| formula | case | theory | remark | result |
|---|---|---|---|---|
| Si–N bond cleavage by aqueous NH$_{2}$O⁻ in the silicon nitride cluster model Si(NH$_{2}$)$_{3}$-N(SiH$_{3}$)$_{2}$ | 3 further explicit waters, etchant at 1 mol/L, associative path | LC-ωPBE-D3(BJ)/SMD//B3LYP-D4 | this method missed its lab check; no saddle was found, so a constrained structure stands in for it | relative Gibbs energy of TS1 (Si-O formation, 25 °C, separated reactants taken as zero) 47.6 kJ/mol |
| breaking of the germanium–germanium bond in Ge(GeH$_{3}$)$_{2}$(OH)-GeH$_{3}$ (a molecular model of germanium) by the OH⁻ anion with the N(CH$_{3}$)$_{4}$⁺ cation in water | 3 further explicit waters, etchant at 1 mol/L, its parts already together, direct path with no adduct | r²SCAN-D4/SMD//B3LYP-D4 | this method missed its lab check; no saddle was found, so a constrained structure stands in for it | Gibbs free energy change from the isolated reactants to the first transition state, where the germanium–oxygen bond forms and the germanium–germanium bond breaks, at 25 °C 74.1 kJ/mol |
| aqueous cleavage of the Si-Sb bond of SiF3-SbH2 (a cluster model of antimony-doped silicon) by F⁻ | 3 further explicit waters, etchant at 1 mol/L, associative path | ωB97M-V/SMD//B3LYP-D4 | this method missed its lab check; no saddle was found, so a constrained structure stands in for it | relative Gibbs energy of TS1 (Si-F formation, 25 °C, separated reactants taken as zero) 34.2 kJ/mol |
| aqueous H$_{3}$PO$_{4}$-mediated cleavage of Si-O in Si(OH)$_{3}$-OAl(OH)$_{3}$⁻, a cluster mimicking Al silicate | 3 further explicit waters, etchant at 1 mol/L, associative path | PBE0-D3(BJ)/SMD//B3LYP-D4 | this method missed its lab check; includes the metal's uptake of water; the metal may hold too few waters; forms with a further bridge, which can be much lower, were left out | relative Gibbs energy of TS1 (Si-O formation, 25 °C, separated reactants taken as zero) 42.9 kJ/mol; relative Gibbs energy of intermediate 1 (adduct, 25 °C, separated reactants = 0) 26.5 kJ/mol |
| the aqueous cleavage of the Si-C bond of SiF3-CH2F (a cluster model of a low-k film, as made or after a plasma) by acid hydrolysis with H3O⁺ | 3 further explicit waters, etchant at 1 mol/L, associative path | ωB97M-V/SMD//B3LYP-D4 | this method missed its lab check; in ωB97M-V/SMD it lies below a neighboring minimum, so is no barrier from that side; probably too high, as the hydronium must stay beside the bond | Gibbs free energy of the first transition state (Si-O bond formation and H transfer) relative to the separated reactants at 25 °C 38.9 kJ/mol |
| HF-induced Ge–O bond scission in GeF$_{3}$-OSi(OH)$_{3}$ (a cluster representing germanium silicate) in water | 3 further explicit waters, etchant at 1 mol/L, associative path | ωB97M-V/SMD//B3LYP-D4 | this method missed its lab check; no saddle was found, so a constrained structure stands in for it | relative Gibbs energy of TS1 (Ge-O formation, 25 °C, separated reactants taken as zero) 20.4 kJ/mol |
| aqueous cleavage of the Si-O bond of Si-OH at a bridgehead of the cage Si(OSiH2O)3SiH (a cluster model of SiO2) by water | 3 further explicit waters, in pure water, associative path | ωB97M-V/C-PCM//B3LYP-D4 | this method missed its lab check; in ωB97M-V/SMD it lies below a neighboring minimum, so is no barrier from that side | relative Gibbs energy of TS1 (Si-O formation, 25 °C, separated reactants taken as zero) 53.1 kJ/mol; ΔG(separated reactants → TS2) at 25 °C with 2 H transfers in TS2 93.5 kJ/mol; G$_{rel}$ of the 3rd TS (2 H transfers, T = 25 °C, separated reactants as reference) 93.4 kJ/mol |
| Si–N bond cleavage by aqueous OH⁻ in the silicon nitride cluster model SiF$_{3}$-N(SiH$_{3}$)$_{2}$ | 1 further explicit water, etchant at 1 mol/L, associative path | DLPNO-CCSD(T)/CBS//B3LYP-D4 plus ωB97M-V/SMD solvation | this method missed its lab check; no saddle was found, so a constrained structure stands in for it; with so few waters the separated reactants lie too high, so the etchant seems too reactive | Gibbs free energy of the first transition state (Si-O bond formation and H transfer) relative to the separated reactants at 25 °C 32.2 kJ/mol |
| oxidation of the Ge–Si bond in the SiGe cluster model Ge(SiH$_{3}$)F$_{2}$-SiH$_{3}$ by HO$_{2}$⁻ in water | 3 further explicit waters, etchant at 1 mol/L, multistep oxidation | PBE0-D3(BJ)/SMD//B3LYP-D4 | this method missed its lab check; no saddle was found, so a constrained structure stands in for it | relative Gibbs energy of TS1 (Ge-O formation, 25 °C, separated reactants taken as zero) 19.4 kJ/mol; G$_{rel}$ of the 3rd TS (Ge-Si bond-breaking step, T = 25 °C, zero at isolated reactants) 2.6 kJ/mol |
| Si-O bond breaking by HF(aq) in SiO$_{2}$ modeled as a SiF$_{3}$-OSiH$_{3}$ cluster | 4 further explicit waters, etchant at 1 mol/L, associative path | DLPNO-CCSD(T)/CBS//B3LYP-D4 plus ωB97M-V/SMD solvation | this method missed its lab check; no saddle was found, so a constrained structure stands in for it | Gibbs free energy of the first transition state (Si-F bond formation and H transfer) relative to the separated reactants at 25 °C 30.0 kJ/mol |
| oxidation of the Si-C bond of the cluster Si(OH)F$_{2}$-CH$_{2}$SiH$_{3}$, modelling SiC or SiCO, by aqueous CH₃COOOH | 3 further explicit waters, etchant at 1 mol/L, multistep oxidation | ωB97M-V/SMD//B3LYP-D4 | this method missed its lab check; in ωB97M-V/SMD it lies below a neighboring minimum, so is no barrier from that side | Gibbs free energy of the first transition state (Si-O bond formation and H transfer) relative to the separated reactants at 25 °C 50.0 kJ/mol |
| Si(OH)$_{3}$-NHSiH$_{3}$ + H$_{3}$O⁺ acid hydrolysis reaction in water (Si–N cleavage, silicon nitride cluster model) | no further explicit waters, etchant at 1 mol/L, associative path | DLPNO-CCSD(T)/CBS//B3LYP-D4 plus ωB97M-V/SMD solvation | this method missed its lab check; no saddle was found, so a constrained structure stands in for it; with so few waters the separated reactants lie too high, so the etchant seems too reactive | relative Gibbs energy of TS1 (Si-O formation, 25 °C, separated reactants taken as zero) -23.2 kJ/mol |
| Si–Si oxidation by HO$_{2}$⁻(aq) in silicon modeled as the SiF$_{3}$-SiH(SiH$_{3}$)$_{2}$ cluster | 3 further explicit waters, etchant at 1 mol/L, multistep oxidation | ωB97M-V/C-PCM//B3LYP-D4 | this method missed its lab check; no saddle was found, so a constrained structure stands in for it | relative Gibbs energy of TS1 (Si-O formation, 25 °C, separated reactants taken as zero) 18.9 kJ/mol |
| reaction of the SiGe model cluster GeH(OH)$_{2}$-SiH$_{3}$ with HF$_{2}$⁻ and NH$_{4}$⁺ in water that breaks the Ge–Si bond | 3 further explicit waters, etchant at 1 mol/L, its parts already together, associative path | r²SCAN-D4/SMD//B3LYP-D4 | this method missed its lab check; no saddle was found, so a constrained structure stands in for it | relative Gibbs energy of TS1 (Ge-F formation, 25 °C, separated reactants taken as zero) 49.7 kJ/mol |
| reaction of SiH$_{2}$F-SiH$_{3}$ (a silicon cluster model) with H$_{3}$O⁺ in water that hydrolyzes the Si–Si bond | 3 further explicit waters, etchant at 1 mol/L, associative path | ωB97M-V/SMD//B3LYP-D4 | this method missed its lab check; no saddle was found, so a constrained structure stands in for it; probably too high, as the hydronium must stay beside the bond | relative Gibbs energy of TS1 (Si-O formation, 25 °C, separated reactants taken as zero) 53.7 kJ/mol |
| NH$_{3}$-promoted aqueous-phase hydrolysis of the In-P linkage in the In(OH)$_{2}$(H$_{2}$O)-PH$_{2}$ cluster representing InP | 3 further explicit waters, etchant at 1 mol/L, hydrolysis | PBE0-D3(BJ)/SMD//B3LYP-D4 | this method missed its lab check; includes the metal's uptake of water; the metal may hold too few waters | Gibbs energy at 25 °C of the hydrogen-transfer transition state TS1 with respect to the infinitely separated reactants 63.6 kJ/mol |
| the aqueous cleavage of the Si-O bond of Si(OH)3-OC(O)CH3 (a cluster model of deposited SiO2) by water (helped by H3PO4) | 3 further explicit waters, etchant at 1 mol/L, associative path | PBE0-D3(BJ)/SMD//B3LYP-D4 | this method missed its lab check; no saddle was found, so a constrained structure stands in for it; in ωB97M-V/SMD it lies below a neighboring minimum, so is no barrier from that side | relative Gibbs energy of TS1 (Si-O formation, 25 °C, separated reactants taken as zero) 33.8 kJ/mol |
| the aqueous cleavage of the Ge-O bond of GeF3-OSi(OH)3 (a cluster model of a silicate of Ge) by H2O2 (keeping its O-O bond) | 3 further explicit waters, etchant at 1 mol/L, associative path | ωB97M-V/C-PCM//B3LYP-D4 | this method missed its lab check; no saddle was found, so a constrained structure stands in for it | relative Gibbs energy of TS1 (Ge-O formation, 25 °C, separated reactants taken as zero) 19.6 kJ/mol |
| the aqueous cleavage of the Si-C bond of SiF3-CH2OH (a cluster model of a low-k film, as made or after a plasma) by HF2⁻ | 3 further explicit waters, etchant at 1 mol/L, associative path | DLPNO-CCSD(T)/CBS//B3LYP-D4 plus ωB97M-V/SMD solvation | this method missed its lab check; no saddle was found, so a constrained structure stands in for it; in ωB97M-V/SMD it lies below a neighboring minimum, so is no barrier from that side | relative Gibbs energy of TS1 (Si-F formation, 25 °C, separated reactants taken as zero) 24.3 kJ/mol |
| the aqueous oxidation of the Si-Ge bond of Si(GeH3)(SiH3)(OH)-GeH3 (a cluster model of SiGe) by H2O2 | 3 further explicit waters, etchant at 1 mol/L, multistep oxidation | r²SCAN-D4/SMD//B3LYP-D4 | this method missed its lab check; in ωB97M-V/SMD it lies below a neighboring minimum, so is no barrier from that side | Gibbs free energy of the first transition state (Si-O bond formation and H transfer) relative to the separated reactants at 25 °C 56.3 kJ/mol |
| oxidation of the Si–Ge bond in the SiGe cluster model Si(OH)F$_{2}$-GeH$_{3}$ by HO$_{2}$⁻ in water | 3 further explicit waters, etchant at 1 mol/L, multistep oxidation | ωB97M-V/SMD//B3LYP-D4 | this method missed its lab check; no saddle was found, so a constrained structure stands in for it | relative Gibbs energy of TS1 (Si-O formation, 25 °C, separated reactants taken as zero) 14.7 kJ/mol |
| the aqueous oxidation of the Si-Si bond of SiF3-Si(GeH3)3 (a cluster model of SiGe) by HO2⁻ | 3 further explicit waters, etchant at 1 mol/L, multistep oxidation | ωB97M-V/C-PCM//B3LYP-D4 | this method missed its lab check; no saddle was found, so a constrained structure stands in for it | relative Gibbs energy of TS1 (Si-O formation, 25 °C, separated reactants taken as zero) 29.6 kJ/mol |
| aqueous cleavage of the Si-C bond of SiH-CH2 at a corner of the cage Si4(CH2)6, whose other corners bear H (a cluster model of SiC) by water | 3 further explicit waters, in pure water, associative path | ωB97M-V/SMD//B3LYP-D4 | this method missed its lab check; in ωB97M-V/SMD it lies below a neighboring minimum, so is no barrier from that side | free energy of TS1 with respect to the isolated reactants at 25 °C (Si–O formation with 2 H transfers) 185.9 kJ/mol |
| Si–O bond cleavage at SiF$_{2}$-O in the SiF$_{2}$O(SiH$_{2}$O) ring (a cluster model of strained SiO$_{2}$) by H$_{3}$PO$_{4}$ in aqueous solution | 3 further explicit waters, etchant at 1 mol/L, associative path | PBE0-D3(BJ)/SMD//B3LYP-D4 | this method missed its lab check; no saddle was found, so a constrained structure stands in for it | relative Gibbs energy of TS1 (Si-O formation, 25 °C, separated reactants taken as zero) 32.9 kJ/mol |